Calculated properties

When N absorbed interstitially just under the (111) surface of Mo (the most weakly bound atom of an adsorbed layer of 9.7 N atoms/nm² (5 per cell), with the others left on the surface, most stable site up to 2.15 Å deep) is calculated with rev-vdW-DF2 (remark: the layer reconstructs the surface, and other reconstructions may be lower; metastable, as a structure with one of the layer's atoms under the surface lies lower), the height h of N above the top atoms of the bare surface is -2.34 Å, the N–Mo NN distance is 1.97 Å, the distance from N to its nearest N neighbor in the adlayer is 3.20 Å and the Bader charge of the nitrogen atom is -1.40 e.